Relaxed structures from a DFT study of the Te vacancy at the Cd core of the 30° Shockley partial in CdTe (F-43m)

They can include metastable forms and reference structures, such as a clean host or a free molecule. Learned potentials proposed many of the starting structures, and made any amorphous part.

The defect in the dipole's cell (Cd288Te287, charge +2), relaxed in r2SCAN:
575
Lattice="24.8616 -22.7179 1.0841 23.4425 22.7179 -1.3517 0 0 18.5481" pbc="T T T"
Cd 17.085 11.798 -0.557
Cd 33.182 11.813 -0.65
Te 17.122 14.658 -0.556
Cd 30.53 8.049 -0.51
Te 22.472 10.846 -0.485
Te 30.51 10.874 -0.532
Cd 25.149 11.799 -0.477
Te 25.172 14.64 -0.452
Cd 19.818 15.578 -0.469
Cd 27.847 15.6 -0.488
Cd 27.968 4.245 -0.35
Te 27.876 7.078 -0.441
Cd 22.481 8.002 -0.447
Te 19.885 18.427 -0.386
Te 27.902 18.439 -0.399
Cd 22.58 19.385 -0.358
Te 33.58 3.376 -0.323
Cd 25.511 0.465 -0.16
Cd 36.388 4.152 -0.224
Te 30.963 -0.457 -0.117
Cd 33.594 0.557 -0.019
Cd 31.134 -3.301 0.106
Te 36.596 -4.136 0.188
Te 17.765 -8.06 0.341
Cd 36.589 -7.023 0.318
Cd 14.983 -3.345 0.323
Cd 12.405 -7.167 0.614
Cd 39.271 -3.218 0.573
Te 12.367 -4.356 0.728
Te 9.727 -8.084 0.756
Cd 7.137 -3.32 0.885
Te 47.611 -0.488 0.881
Te 39.373 -0.305 0.853
Cd 44.949 0.465 0.919
Te 7.276 -0.476 1.061
Cd 4.621 0.508 1.103
Cd 39.37 4.134 1.1
Cd 37.393 1.803 1.19
Te 4.878 3.338 1.325
Cd 7.583 4.28 1.359
Te 39.826 6.96 1.38
Te 7.653 7.125 1.439
Cd 10.36 8.028 1.543
Te 13.124 3.209 1.632
Cd 34.533 8.062 1.58
Cd 13.066 11.841 1.627
Te 15.761 7.079 1.721
Te 34.539 10.878 1.655
Cd 15.774 4.23 1.781
Cd 31.966 4.302 1.824
Te 31.884 7.117 1.81
Cd 18.448 8.01 1.815
Te 18.443 10.862 1.766
Te 26.495 10.858 1.842
Cd 21.13 11.793 1.831
Cd 29.164 11.816 1.791
Te 21.161 14.64 1.848
Te 29.175 14.649 1.825
Te 21.245 3.296 1.92
Te 23.846 7.071 1.878
Cd 26.517 8.022 1.872
Cd 23.844 15.593 1.871
Cd 26.594 19.409 1.931
Te 29.337 3.294 1.968
Cd 23.924 4.232 1.963
Te 23.912 18.437 1.954
Te 18.763 -0.49 2.099
Cd 13.636 0.39 2.12
Cd 21.437 0.464 2.106
Te 26.864 -0.488 2.17
Te 35.28 -0.134 2.203
Cd 29.523 0.462 2.156
Cd 24.374 -18.442 2.443
Te 24.375 -4.264 2.357
Te 32.602 -4.129 2.425
Cd 18.996 -3.315 2.401
Cd 27.05 -3.325 2.35
Te 21.683 -19.42 2.509
Te 24.463 -15.605 2.522
Cd 27.15 -14.641 2.498
Te 27.188 -11.796 2.513
Cd 29.873 -10.833 2.531
Te 21.768 -8.063 2.524
Te 29.894 -7.978 2.478
Cd 24.441 -7.105 2.465
Cd 32.58 -7.008 2.534
Cd 35.277 -3.064 2.452
Cd 19.072 -14.729 2.603
Te 35.244 -11.829 2.608
Cd 21.775 -10.904 2.557
Te 37.944 -8.004 2.638
Te 16.359 -4.304 2.602
Te 19.101 -11.887 2.659
Cd 16.418 -7.129 2.664
Cd 13.773 -10.907 2.844
Cd 40.633 -7.071 2.821
Te 13.759 -8.091 2.912
Te 40.668 -4.198 2.867
Cd 43.395 -3.33 3.002
Cd 8.406 -7.118 3.084
Cd 11.095 -3.3 3.066
Cd 40.896 0.512 3.145
Te 8.434 -4.288 3.189
Te 43.535 -0.48 3.206
Te 11.164 -0.481 3.265
Te 3.335 -0.467 3.444
Cd 8.559 0.569 3.374
Te 40.92 3.344 3.422
Cd 0.663 0.479 3.472
Te 8.949 3.367 3.681
Cd 38.641 8.057 3.709
Cd 11.704 4.247 3.859
Te 11.698 7.094 3.885
Te 35.901 7.247 3.953
Cd 14.396 8.01 4.032
Te 14.405 10.874 3.959
Cd 33.178 11.823 3.977
Te 17.215 3.311 4.117
Te 19.815 7.091 4.147
Cd 30.526 8.048 4.139
Te 30.512 10.873 4.106
Cd 17.09 11.813 4.074
Te 17.114 14.673 4.057
Te 33.15 3.287 4.241
Cd 19.893 4.254 4.232
Te 27.872 7.077 4.195
Cd 22.5 8.019 4.195
Te 22.479 10.86 4.154
Cd 25.157 11.807 4.164
Te 25.178 14.648 4.186
Cd 19.814 15.581 4.161
Cd 27.853 15.61 4.151
Te 19.877 18.433 4.23
Te 27.913 18.45 4.241
Te 25.293 3.292 4.292
Cd 27.956 4.246 4.27
Cd 22.572 19.388 4.272
Te 22.804 -0.48 4.447
Cd 33.552 0.461 4.394
Te 14.937 -0.508 4.539
Te 30.903 -0.488 4.481
Cd 17.555 0.509 4.466
Cd 25.476 0.459 4.464
Cd 35.513 4.613 4.555
Te 25.706 -19.401 4.749
Cd 28.401 -18.439 4.736
Te 20.345 -4.261 4.724
Te 28.432 -4.252 4.676
Cd 23.011 -3.311 4.662
Cd 31.113 -3.33 4.712
Cd 20.228 -18.459 4.752
Te 28.486 -15.597 4.811
Cd 23.105 -14.669 4.834
Cd 31.181 -14.654 4.848
Te 31.212 -11.802 4.849
Cd 25.816 -10.878 4.824
Te 25.806 -8.036 4.783
Cd 20.428 -7.096 4.837
Cd 28.487 -7.098 4.783
Te 36.619 -4.141 4.8
Te 20.415 -15.634 4.916
Te 23.134 -11.831 4.868
Cd 33.906 -10.877 4.924
Te 33.916 -8.007 4.856
Cd 36.59 -7.031 4.93
Cd 15.031 -3.31 4.918
Cd 17.795 -10.885 4.98
Te 17.763 -8.06 4.979
Te 15.123 -11.846 5.145
Cd 12.417 -7.148 5.238
Cd 39.332 -3.361 5.234
Te 12.415 -4.329 5.33
Te 9.738 -8.07 5.388
Cd 7.146 -3.3 5.521
Te 39.617 -0.492 5.538
Te 47.579 -0.483 5.495
Cd 44.916 0.476 5.531
Te 7.366 -0.462 5.741
Cd 12.48 0.395 5.678
Cd 4.69 0.493 5.777
Cd 39.964 4.36 5.887
Te 4.891 3.331 5.963
Cd 7.598 4.271 6.008
Cd 37.203 0.669 6.142
Te 7.657 7.116 6.089
Te 39.92 7.157 6.051
Te 13.021 3.205 6.166
Cd 10.37 8 6.227
Te 37.276 3.444 6.343
Cd 34.52 8.141 6.312
Te 34.529 10.94 6.307
Cd 13.054 11.838 6.262
Cd 15.737 4.129 6.391
Te 15.732 7.008 6.356
Te 18.428 10.839 6.397
Cd 29.171 11.821 6.433
Te 23.854 7.075 6.52
Te 31.889 7.106 6.454
Cd 18.411 7.981 6.452
Cd 26.525 8.023 6.518
Te 26.502 10.859 6.481
Cd 21.115 11.778 6.47
Te 21.15 14.629 6.479
Te 29.182 14.654 6.463
Cd 23.834 15.582 6.506
Te 21.259 3.3 6.567
Te 29.247 3.279 6.632
Cd 23.936 4.239 6.607
Cd 31.855 4.285 6.587
Te 23.9 18.428 6.582
Cd 26.581 19.397 6.566
Te 18.834 -0.496 6.801
Te 26.852 -0.492 6.791
Te 34.822 -0.512 6.816
Cd 21.493 0.472 6.782
Cd 29.518 0.453 6.787
Cd 24.315 -18.454 7.039
Te 24.373 -4.256 6.984
Cd 18.993 -3.333 7.044
Cd 27.049 -3.325 6.982
Te 21.607 -19.404 7.059
Te 24.44 -15.617 7.144
Cd 27.128 -14.662 7.123
Te 27.161 -11.82 7.143
Te 29.842 -8.033 7.111
Cd 24.454 -7.094 7.098
Te 32.487 -4.258 7.056
Cd 35.184 -3.372 7.104
Cd 21.818 -10.862 7.193
Cd 29.847 -10.881 7.161
Te 21.778 -8.03 7.158
Cd 32.528 -7.115 7.167
Te 16.345 -4.282 7.248
Cd 19.164 -14.627 7.258
Te 35.24 -11.85 7.254
Te 19.14 -11.807 7.297
Te 37.936 -8.011 7.266
Cd 16.418 -7.103 7.298
Cd 13.783 -10.894 7.476
Te 13.76 -8.075 7.543
Cd 40.641 -7.137 7.474
Te 40.707 -4.273 7.545
Cd 43.422 -3.358 7.648
Cd 8.414 -7.111 7.72
Cd 11.13 -3.347 7.669
Te 8.449 -4.278 7.824
Te 43.617 -0.511 7.867
Cd 41 0.508 7.864
Te 11.394 -0.564 8.045
Te 3.292 -0.476 8.051
Cd 0.628 0.486 8.085
Cd 8.705 0.495 8.096
Te 41.171 3.318 8.21
Te 8.964 3.314 8.331
Cd 38.579 8.096 8.384
Cd 11.731 4.094 8.528
Te 11.71 6.985 8.54
Te 35.897 7.179 8.597
Te 14.394 10.854 8.588
Cd 33.169 11.835 8.649
Cd 35.862 4.378 8.689
Cd 14.379 7.99 8.655
Te 30.509 10.869 8.749
Cd 17.085 11.781 8.713
Te 17.122 14.638 8.712
Te 17.161 3.279 8.759
Te 19.8 7.063 8.779
Te 27.878 7.078 8.841
Cd 22.485 7.999 8.834
Cd 30.535 8.044 8.784
Te 22.473 10.844 8.79
Cd 25.153 11.794 8.803
Te 25.172 14.637 8.822
Cd 19.817 15.566 8.8
Cd 27.848 15.596 8.791
Te 25.279 3.287 8.947
Te 33.273 3.316 8.869
Cd 19.859 4.215 8.866
Te 19.893 18.416 8.881
Te 27.901 18.437 8.874
Cd 22.587 19.379 8.914
Te 14.686 -0.597 9.023
Cd 17.372 0.457 9.039
Cd 27.929 4.248 8.961
Te 22.842 -0.486 9.105
Te 30.849 -0.513 9.136
Cd 25.509 0.458 9.109
Cd 33.463 0.505 9.14
Te 25.678 -19.395 9.348
Te 28.409 -4.264 9.316
Cd 23.02 -3.319 9.299
Cd 28.377 -18.443 9.35
Te 28.47 -15.602 9.44
Te 25.8 -8.034 9.423
Cd 28.481 -7.108 9.426
Te 20.354 -4.259 9.367
Cd 31.093 -3.353 9.363
Cd 20.421 -18.444 9.45
Cd 23.147 -14.652 9.481
Cd 31.159 -14.655 9.478
Te 23.149 -11.817 9.509
Te 31.201 -11.808 9.485
Cd 25.829 -10.875 9.467
Te 33.908 -8.023 9.496
Cd 20.432 -7.092 9.481
Te 36.619 -4.197 9.461
Te 20.467 -15.614 9.561
Cd 17.803 -10.869 9.624
Cd 33.895 -10.882 9.557
Te 17.765 -8.045 9.612
Cd 36.595 -7.078 9.581
Cd 14.987 -3.342 9.596
Te 15.125 -11.81 9.788
Cd 12.411 -7.166 9.885
Cd 39.334 -3.381 9.864
Te 9.726 -8.065 10.036
Te 12.371 -4.353 10.001
Cd 7.138 -3.327 10.164
Te 39.602 -0.505 10.17
Te 47.636 -0.495 10.151
Cd 44.98 0.464 10.193
Te 7.274 -0.481 10.335
Cd 4.619 0.505 10.371
Te 4.864 3.336 10.586
Cd 7.572 4.272 10.628
Cd 39.958 4.368 10.561
Te 7.645 7.116 10.71
Te 39.931 7.168 10.679
Cd 37.237 0.737 10.848
Cd 10.353 8.013 10.815
Te 13.122 3.208 10.906
Cd 34.542 8.093 10.941
Te 34.537 10.906 10.948
Cd 13.06 11.816 10.902
Te 37.269 3.493 10.976
Te 15.756 7.078 10.995
Te 18.437 10.859 11.045
Cd 15.773 4.229 11.055
Te 31.9 7.098 11.094
Cd 18.445 8.008 11.09
Te 26.501 10.853 11.122
Cd 21.125 11.789 11.104
Cd 29.173 11.809 11.081
Te 21.157 14.636 11.122
Te 29.178 14.643 11.104
Cd 23.841 15.588 11.144
Te 21.255 3.3 11.205
Cd 31.935 4.277 11.199
Te 23.855 7.07 11.16
Cd 26.53 8.015 11.166
Te 23.913 18.432 11.229
Cd 26.594 19.407 11.206
Te 29.305 3.285 11.271
Cd 23.938 4.231 11.269
Te 18.771 -0.485 11.376
Te 26.846 -0.493 11.449
Cd 13.636 0.388 11.394
Cd 21.447 0.467 11.386
Cd 29.503 0.456 11.45
Te 34.857 -0.5 11.465
Te 24.367 -4.255 11.631
Cd 27.042 -3.327 11.626
Cd 24.405 -18.447 11.702
Cd 24.453 -7.091 11.74
Te 32.487 -4.26 11.698
Cd 35.18 -3.368 11.743
Cd 19.001 -3.309 11.677
Te 21.721 -19.42 11.757
Te 24.469 -15.61 11.794
Cd 27.153 -14.658 11.771
Te 27.173 -11.816 11.786
Cd 21.821 -10.86 11.832
Cd 29.857 -10.88 11.806
Te 21.778 -8.029 11.799
Te 29.845 -8.032 11.752
Cd 32.532 -7.119 11.809
Cd 19.175 -14.623 11.888
Te 19.144 -11.802 11.936
Te 35.236 -11.846 11.882
Te 37.94 -8.034 11.918
Cd 16.422 -7.119 11.94
Te 16.363 -4.295 11.877
Cd 13.777 -10.898 12.127
Cd 40.642 -7.146 12.115
Te 13.764 -8.081 12.186
Te 40.705 -4.283 12.183
Cd 43.421 -3.366 12.286
Cd 11.096 -3.304 12.34
Cd 8.412 -7.128 12.379
Te 8.435 -4.295 12.47
Te 11.163 -0.484 12.538
Te 43.621 -0.519 12.493
Cd 41.004 0.504 12.491
Cd 8.557 0.567 12.648
Te 3.346 -0.47 12.719
Cd 0.677 0.479 12.749
Te 41.207 3.31 12.851
Te 8.942 3.366 12.952
Cd 38.611 8.087 13.03
Cd 11.697 4.245 13.131
Te 11.692 7.091 13.161
Te 35.922 7.185 13.246
Te 14.399 10.871 13.242
Cd 35.863 4.392 13.317
Cd 14.39 8.007 13.308
Cd 33.203 11.792 13.307
Te 17.213 3.311 13.392
Te 19.813 7.091 13.422
Cd 30.558 8.03 13.43
Te 22.476 10.86 13.428
Te 30.526 10.859 13.392
Cd 17.087 11.8 13.361
Cd 25.155 11.808 13.436
Te 17.115 14.658 13.368
Cd 19.815 15.568 13.442
Cd 27.852 15.609 13.425
Te 33.293 3.307 13.52
Cd 19.891 4.254 13.51
Te 27.896 7.07 13.484
Cd 22.498 8.02 13.47
Te 25.176 14.648 13.46
Te 19.886 18.417 13.525
Te 27.912 18.449 13.516
Te 25.332 3.299 13.594
Cd 28.01 4.237 13.622
Cd 22.579 19.38 13.553
Te 22.817 -0.47 13.729
Cd 17.555 0.509 13.741
Te 14.937 -0.508 13.815
Te 30.869 -0.506 13.777
Cd 25.492 0.466 13.759
Cd 33.493 0.497 13.797
Cd 23.018 -3.301 13.944
Te 25.714 -19.401 14.025
Cd 28.408 -18.444 14.01
Te 28.411 -4.259 13.955
Te 20.351 -4.249 14.003
Cd 31.092 -3.344 14.002
Cd 20.445 -18.437 14.093
Te 28.488 -15.602 14.09
Cd 31.182 -14.664 14.126
Cd 23.149 -14.65 14.118
Te 23.152 -11.815 14.146
Te 31.209 -11.814 14.129
Cd 25.832 -10.871 14.104
Te 25.803 -8.031 14.061
Te 33.91 -8.033 14.137
Cd 20.434 -7.083 14.119
Cd 28.482 -7.102 14.064
Te 36.619 -4.191 14.097
Te 20.47 -15.609 14.197
Cd 33.905 -10.898 14.205
Cd 36.591 -7.07 14.22
Cd 15.032 -3.311 14.196
Cd 17.804 -10.864 14.265
Te 17.768 -8.04 14.258
Te 15.132 -11.815 14.431
Cd 12.418 -7.152 14.516
Cd 39.336 -3.375 14.499
Te 12.415 -4.332 14.605
Te 9.746 -8.094 14.68
Cd 7.146 -3.3 14.797
Te 39.632 -0.513 14.802
Te 47.612 -0.493 14.779
Cd 44.955 0.471 14.826
Te 7.368 -0.462 15.017
Cd 12.478 0.394 14.951
Cd 4.693 0.495 15.056
Te 4.892 3.333 15.245
Cd 39.957 4.323 15.185
Cd 7.599 4.272 15.284
Te 39.927 7.139 15.331
Te 13.016 3.204 15.439
Te 7.659 7.117 15.37
Cd 37.269 0.721 15.483
Cd 10.371 8.004 15.506
Cd 13.056 11.846 15.547
Te 37.275 3.479 15.611
Te 15.728 7.008 15.631
Cd 34.597 7.993 15.636
Te 34.559 10.829 15.609
Cd 15.73 4.129 15.663
Te 31.924 7.086 15.749
Cd 18.408 7.979 15.728
Te 18.428 10.837 15.683
Cd 21.114 11.778 15.745
Cd 29.17 11.821 15.702
Te 29.182 14.654 15.735
Te 21.262 3.301 15.842
Te 23.855 7.078 15.792
Cd 26.527 8.027 15.787
Te 26.5 10.862 15.752
Te 21.152 14.627 15.762
Cd 23.834 15.583 15.782
Cd 26.582 19.398 15.842
Te 29.419 3.306 15.939
Cd 23.938 4.241 15.885
Cd 32.094 4.268 15.923
Te 23.902 18.427 15.866
Te 18.835 -0.496 16.077
Te 26.885 -0.471 16.085
Te 34.871 -0.473 16.13
Cd 21.494 0.474 16.059
Cd 29.554 0.475 16.104
Te 24.386 -4.243 16.265
Te 32.488 -4.246 16.333
Cd 18.993 -3.333 16.324
Cd 27.062 -3.307 16.27
Te 21.697 -19.417 16.425
Cd 24.383 -18.447 16.351
Te 24.461 -15.609 16.435
Cd 27.145 -14.653 16.406
Te 27.17 -11.811 16.426
Cd 29.854 -10.871 16.439
Te 21.785 -8.024 16.436
Te 29.846 -8.023 16.39
Cd 24.461 -7.083 16.379
Cd 32.532 -7.102 16.437
Cd 35.174 -3.33 16.367
Cd 19.156 -14.633 16.52
Te 35.242 -11.846 16.541
Cd 21.824 -10.857 16.468
Te 16.344 -4.285 16.526
Te 19.149 -11.81 16.571
Te 37.936 -8.002 16.566
Cd 16.415 -7.107 16.58
Cd 13.77 -10.898 16.759
Te 13.756 -8.08 16.825
Cd 40.633 -7.099 16.767
Te 40.682 -4.232 16.851
Cd 43.41 -3.356 16.926
Cd 11.13 -3.35 16.942
Cd 8.415 -7.113 16.996
Te 8.449 -4.28 17.098
Te 43.611 -0.512 17.134
Cd 40.987 0.487 17.181
Te 11.394 -0.566 17.319
Te 3.297 -0.476 17.332
Cd 0.635 0.486 17.375
Cd 8.707 0.499 17.371
Te 41.141 3.302 17.526
Te 8.967 3.317 17.607
Cd 38.569 8.089 17.664
Cd 11.733 4.098 17.803
Te 11.714 6.99 17.818
Te 35.972 6.97 17.936
Cd 14.382 7.996 17.932
Te 14.399 10.861 17.869
Te 17.154 3.277 18.03
Cd 19.849 4.214 18.134
Te 19.798 7.061 18.051
Te 25.307 3.295 18.21
Te 14.682 -0.601 18.297
Cd 17.367 0.456 18.31
Te 22.846 -0.484 18.381
Cd 28.397 -18.435 18.642
Te 20.357 -4.265 18.644
Te 28.449 -4.232 18.596
Cd 23.022 -3.318 18.578
Te 25.704 -19.397 18.667
Te 28.48 -15.593 18.724
Cd 25.83 -10.863 18.746
Te 25.817 -8.02 18.7
Cd 28.498 -7.079 18.707
Cd 20.388 -18.437 18.754
Te 20.453 -15.613 18.834
Cd 23.138 -14.65 18.759
Cd 31.167 -14.639 18.758
Te 23.148 -11.815 18.787
Te 31.209 -11.79 18.764
Cd 33.9 -10.854 18.838
Te 33.912 -7.991 18.774
Cd 20.43 -7.098 18.759
Cd 17.803 -10.885 18.898
Te 15.124 -11.827 19.064
